| crystal | system | functional | remark | min. As-W bond length (to surface) [angstrom] | distance from As to the farthest surface W atom bonded to it [angstrom] | z − z(top heavy atom of the adsorbate-free surface) [angstrom] |
|---|---|---|---|---|---|---|
| bare W(110) | As atom (bonded to 4 W of the surface) of reacted AsH3 (split into As (on W) and 3 × H (on W)), coverage 0.88 per nm² | r²SCAN+rVV10 | other products may be lower | 2.50 | 2.90 | 1.9 |